First-principles data

Within HSE, missing O atom near the interface of amorphous HfO2 with amorphous InGa3Zn2O8 (0.2 Å into the amorphous HfO2 from interface 1, total charge +2, reaction: H in the O vacancy + H on a nearby anion → the vacancy + H2) (remark: one path at one site in one model; an end point may not be fully relaxed; the reactants have a lower arrangement; the products have a lower arrangement; not checked against measurements) is found to have a reaction energy (final less initial state) of -0.11 eV.
The etch step (*N)3SiF + HF(g) + NH3(g) → (*N)2SiF2 + *NH + NH3(g) (HF breaking the Si-N back bond, with NH3 as the proton's relay) on a-Si3N4 with 4.3 NH2/nm² and 4.3 NH/nm² (fourfold-coordinated Si, initially 1.60 Å from F and 1.73/1.76/1.78 Å from its N neighbors, 1.73 Å bond dissociates, 1.16 nm² simulation cell) was studied in transition-state theory on HSE06-D3(BJ)//r2SCAN+rVV10 (remark: r2SCAN+rVV10 missed its lab check on barriers; a higher saddle may lie on the way; its edge-sharing tetrahedra may be unusually reactive; one patch of a glass that a learned potential made; one site of one small amorphous model; other bonds change too; the surface is metastable, as it has a lower form), where its log10 of the rate constant of crossing the barrier in s⁻¹ (from the adsorbed state, 25 °C) equals -11.2, its log10 of the rate constant of crossing the barrier in s⁻¹ (from the adsorbed state, 250 °C) equals -1.2 and its log10 of the rate constant of crossing the barrier in s⁻¹ (from the adsorbed state, 600 °C) equals 4.1.
Within HSE, Cl interstitial in amorphous In2O3 (at a site where it rests at charge -1 as a chloride ion, with Cl bonded to In at 2.67 Å, In at 2.73 Å, In at 2.75 Å, In at 2.77 Å, In at 2.90 Å, Fermi level at the conduction band minimum, against ½Cl2) (remark: a learned potential made the glass; not checked against measurements; one site in one model) is found to have a formation energy (charge -1) of -0.04 eV.
the elementary step WOF4* + * → WF4* + O* on tetragonal WSi2(112) with Si termination was studied in r2SCAN+rVV10//rev-vdW-DF2 (remark: this method puts whole depositions too far uphill; the surface itself rearranges), where its reaction energy (each species adsorbed separately) equals -0.85 eV.
Within HSE, V(O)-Li(Zn) in zinc monoxide (ground-state configuration in each charge state) (remark: not checked against measurements) is found to have a relaxation volume (charge +1, Fermi level at the valence band top) of 8.1 Å³, a relaxation volume (charge +1, Fermi level at the conduction band bottom) of 10.7 Å³, a slope of the formation energy with tensile biaxial strain in the (001) plane (charge +1, Fermi level at the valence band top) of -109 meV/%, a slope of the formation energy with tensile strain under uniaxial stress along [100] (charge +1, Fermi level at the valence band top, minimum over orientations) of -34 meV/% and a slope of the formation energy with tensile strain under uniaxial stress along [100] (charge +1, Fermi level at the valence band top, maximum over orientations) of -25 meV/%.
Within r2SCAN-D4/SMD//B3LYP-D4, aqueous Si–N cleavage of the Si(NHSiH3)F2-NHSiH3 cluster model of SiN_x with water as the reactant and H3PO4 as the promoter (with 3 extra explicit water molecules and 1 M etchant, via an associative route) (remark: this method missed its lab check; the change with temperature is unreliable; ωB97M-V's Si-N barriers are far below those from measured etch rates) is found to have a log10 of the Eyring rate per bond in s⁻¹ (80 °C, 1 mol/L of etchant) of 4.0 and a log10 of the Eyring rate per bond in s⁻¹ (160 °C, 1 mol/L of etchant) of 5.7.
3-atom Rh cluster on α-SiO2(101) (cristobalite) with a surface F density of 4.9 nm⁻² (putative global minimum, unreacted with the surface) was studied in rev-vdW-DF2 (remark: the same calculation in r2SCAN+rVV10 missed its lab check; rests on an intact structure that is metastable against reacting with the surface; the flat form isn't level), where its energy per atom relative to the bulk metal equals 3.59 eV and its binding energy per atom against free atoms (positive if bound) equals 2.52 eV.
polar orthorhombic (Pca21) HfO2 with Y on 6.25% of the cation sites and Nb on 6.25% of the cation sites ((001)-oriented film, ε = 0% (biaxial), one Hf28Y2Nb2O64 special quasirandom structure, monodomain, x1 along the long cell axis, x3 along P referenced to fluorite) was studied in r²SCAN (remark: not checked against measurements), where its piezoelectric constant d33,f of a clamped film (along its normal) equals -3.42 pm/V.
Within r²SCAN, O trapped at a vacancy of Rh in cubic rhodium aluminide (Pm-3m, #221) (O neighbouring 4 Al and 1 Rh, vacancy creation included, O from H2O precursor giving off H2, Rh removed to its elemental phase) (remark: not checked against measurements) is found to have a solution energy (without zero-point energy) of 2.38 eV and a solution energy (with zero-point energy) of 2.14 eV.
A surface O atom (bonded to H and Si, and to Hf of the adsorbate; level with the adsorbate-free surface's top heavy atom; one of 2 alike) beside the adsorbed product of the step O-H* + HfCl4 → O-HfCl3* + HCl on 4H-SiC(0001), with one OH on each top Si atom (coverage 1.02 per nm²) was studied in r2SCAN+rVV10 (remark: an idealized termination; the product may have lower forms), where its bond length O-H equals 0.97 Å, its bond length O-Si equals 1.69 Å and its bond length O-Hf (to the adsorbate) equals 2.35 Å.
Ce-doped wurtzite Zn0.67Mg0.33O with Ce on 4.17% of cation sites and charge-compensating vacancies on 4.17% of cation sites (unstressed, disorder represented by a single Zn28Mg16Ce2O48 quasirandom cell) was studied in HSE (remark: not checked against measurements), where its lattice constant a equals 3.304 Å and its lattice constant c equals 5.099 Å.
wurtzite AlN alloyed with Gd at 16.7% of the cation sites (stress-free, Al40Gd8N48 SQS supercell, one configuration, monodomain) was studied in r2SCAN+rVV10 (remark: not checked against measurements), where its elastic constant C11 equals 312 GPa, its elastic constant C12 equals 137 GPa, its elastic constant C13 equals 115 GPa, its elastic constant C33 equals 302 GPa and its elastic constant C44 equals 92 GPa.
the aqueous cleavage of the Si-C bond of SiF3-CH3 (a cluster model of a low-k organosilicate) by HF with H3O⁺ (3 further explicit waters, etchant at 1 mol/L, its parts already together, associative path) was studied in ωB97M-V/SMD//B3LYP-D4 (remark: this method missed its lab check), where its Gibbs energy barrier at 25 °C (largest rise from the reactants or any minimum reached first) equals 151.5 kJ/mol and its log10 of the Eyring rate per bond in s⁻¹ (25 °C, 1 mol/L of preassociated etchant) equals -13.7.
Within CCSD(T)//ωB97X-D3(BJ), the gas-phase dissociative electron attachment e⁻ + MoMeF5 → MoMeF4⁻ + F (remark: not checked against measurements; some of this molecule's thresholds have a large triples correction) is found to have a thermochemical threshold energy at 0 K of 0.36 eV.
Within optB88-vdW//rev-vdW-DF2, HCO(ads) on Br-precovered Mo(110) with an Br areal density of 5.3 × 10^14 cm⁻² (periodic surface cell of 1.12 square nanometres) (remark: the same calculation in rev-vdW-DF2 missed its lab check on clean surfaces; the layer rearranges into a higher form than its reference, and a lower one may exist) is found to have a formation energy (against CH4(g), H2O(g) and H2(g)) of 0.59 eV and a change in adsorption energy from the clean surface (positive if weaker) of 0.43 eV.
Within B2GP-PLYP-D3(BJ)//ωB97X-D3(BJ), the gas-phase dissociative electron attachment e⁻ + HfMeCl3 → HfMeCl2⁻ + Cl (remark: not checked against measurements) is found to have a thermochemical threshold energy at 0 K of 4.39 eV.
Within HSE06-D3(BJ)//r2SCAN+rVV10, the reaction GaH(g) → GaH* (adsorption of a growth species) on clean AlN(11-20) (1.07 nm² cell) (remark: not checked against measurements) is found to have an adsorption energy (negative if bound) of -2.76 eV.
Within HSE, Bi-for-Mo substitution in a freestanding 2H-phase MoS2 monolayer (remark: not checked against measurements) is found to have a formation energy when neutral (from solid Bi and bcc Mo) of 6.98 eV.
the addition channel of the gas-phase MoO2Cl2 + SiH4 reaction leading to MoO(SiH3)(OH)Cl2 was studied in r2SCAN-D4//ωB97X-D3(BJ) (remark: not checked against measurements), where its reaction enthalpy at 298 K equals 55.3 kJ/mol.
hydrogen interstitial defect in a-Ga-Zn-O, Ga/Zn = 1/2 (sample #1, 156 atoms) was studied in DD-PBE0 + transition-state theory with r2SCAN prefactors (remark: a learned potential made the glass; the activation energy is too high, to judge by measurements), where its log10 of the defect's diffusivity in cm²/s (at 100 °C, Fermi level at the conduction band minimum, with trapping at charge -1) equals -24.9, its log10 of the defect's diffusivity in cm²/s (at 200 °C, Fermi level at the conduction band minimum, with trapping at charge -1) equals -19.7, its log10 of the defect's diffusivity in cm²/s (at 300 °C, Fermi level at the conduction band minimum, with trapping at charge -1) equals -16.3 and its log10 of the defect's diffusivity in cm²/s (at 400 °C, Fermi level at the conduction band minimum, with trapping at charge -1) equals -13.9.
Within HSE06 (relaxed in HSE06), one N atom replacing one O atom in a-Ga2O3 (O site, originally CN = 3 with r(O–Ga) = 1.86, 1.90, 1.92 Å) (remark: a learned potential made the glass; not checked against measurements, and a related check on crystals missed; one site in one model) is found to have a transition level below conduction band (+1/0) of 1.33 eV, a transition level below conduction band (0/-1) of 1.58 eV, a transition level above valence band (+1/-1) of 1.84 eV, a transition level above valence band (+1/0) of 1.96 eV and a transition level above valence band (0/-1) of 1.71 eV.
Within optB88-vdW//rev-vdW-DF2, the ZnF/Rh(111) adsorption system (remark: the same calculation in rev-vdW-DF2 missed its lab check) is found to have a formation energy (against Zn(s), HF(g) and H2(g)) of -1.12 eV.
A Si atom (bonded to 3 H and N; Si-N 1.74 Å) of intact adsorbed trisilylamine on bare a-InGaZnO4 (θ = 0.86 nm⁻²) was studied in r2SCAN ΔSCF on r2SCAN+rVV10 geometries (remark: not checked against measurements; one small patch, and a learned potential made the glass; at best metastable, as a reacted form is lower), where its core-level Si 2p3/2 binding-energy shift (relative to Si bonded to 3 H and N in gaseous SiH3(NSi2H6)) equals -0.17 eV, its initial-state part of the Si 2p3/2 shift (relative to Si bonded to 3 H and N in gaseous SiH3(NSi2H6)) equals 1.15 eV and its final-state (screening) part of the Si 2p3/2 shift (relative to Si bonded to 3 H and N in gaseous SiH3(NSi2H6)) equals -1.32 eV.
A Ga atom (bonded to 4 O at 1.83 to 1.90 Å; 2.4 Å from the defect's centre; 6.0 Å into the amorphous InGaZnO4 from the interface) at an O vacancy with added H (charge +3; 6.3 Å into the amorphous InGaZnO4 from the interface) in a stack of SiO2 on InGaZnO4 (both amorphous) was studied in HSE06 ΔSCF (remark: atoms' shifts narrowly missed their lab check; one small model of the interface; includes a wider rearrangement of the stack; atoms move off their sites; the passivant doesn't stay bonded at the defect), where its core-level Ga 2p binding-energy shift (relative to the mean line inside the amorphous InGaZnO4 without the defect) equals 0.68 eV.
the gas-phase reaction GaMe2(OH) → GaMe2 + OH was studied in CCSD(T)//PBE0-D3(BJ) (remark: not checked against measurements), where its bond dissociation enthalpy at 298 K equals 462.3 kJ/mol.
Within B3LYP-D4/C-PCM with no outer waters, C6H6O7²⁻(aq) (singlet, closed by a hydrogen bond from an acidic OH to another of its oxygens, protonated at alcohol O and carboxyl O; ligand, in any protonation state: citrate) is found to have a highest harmonic wavenumber of 3262 cm-1.
the third transition state in the aqueous cleavage of the Si-O bond of SiH2(OSiH3)-OSiH3 (a cluster model of hydrogen silsesquioxane) by HF with H3O⁺ (3 further explicit waters, etchant at 1 mol/L, its parts already together, associative path; at this point: Si-O breaks and 3 H transfers) was studied in ωB97M-V/SMD//B3LYP-D4, where its Si-O Wiberg bond order (bond to the leaving group) equals 0.51, its intrinsic atomic orbital charge on the central Si equals 1.38 e and its intrinsic atomic orbital charge on the leaving O equals -0.97 e.
Within PBE0-D3(BJ)//ωB97X-D3(BJ), the BiH2⁺ + H + 2e⁻ channel in electron ionization of gaseous BiH3 (remark: not checked against measurements) is found to have a thermochemical threshold energy at 0 K of 10.67 eV.
MoF6 + Si2H6 → MoHF5 + SiH3SiH2F (gas-phase ligand exchange) was studied in PBE0-D3(BJ)//ωB97X-D3(BJ) (remark: not checked against measurements), where its activation enthalpy at 298 K (from separated reactants, singlet path) equals 87.1 kJ/mol.
Within rev-vdW-DF2, SiH3SiH on the Si-terminated (10-12) surface of TaSi2 (remark: this method missed its lab check) is found to have a formation energy (against SiH4(g) and H2(g)) of -1.33 eV.
The V(Al) defect in alpha-aluminum(III) oxide (R-3c, #167) (charge -2, spin 1/2, about C1 symmetry, nucleus: O with 3 Al at 1.87 to 1.99 Å, with the most spin) was studied in PBEsol on HSE06 geometries, where its isotropic ¹⁷O hyperfine coupling a equals -24.4 MHz, its axial ¹⁷O hyperfine coupling b (A∥ = a + 2b) equals -83.1 MHz, its quadrupole coupling eQVzz/h of ¹⁷O equals -7.44 MHz and its net spin on the atom (in its Voronoi cell) equals 0.543 electrons.
the Ge–Si oxidation reaction between HO2⁻ and the GeH(GeH3)2–SiH3 molecular cluster model of SiGe in aqueous solution (reactants plus 3 explicit H2O, etchant conc. 1 M, multistep oxidative route) was studied in ωB97M-V/SMD//B3LYP-D4 (remark: this method missed its lab check; ωB97M-V's barriers for Ge and SiGe are far above those from measured etch rates), where its Gibbs energy barrier at 25 °C (largest rise from the reactants or any minimum reached first) equals 45.9 kJ/mol, its log10 of the Eyring rate per bond in s⁻¹ (25 °C, 1 mol/L of etchant) equals 4.8 and its log10 of the second-order Eyring rate constant per bond in L mol⁻¹ s⁻¹ (25 °C, dilute limit) equals 4.8.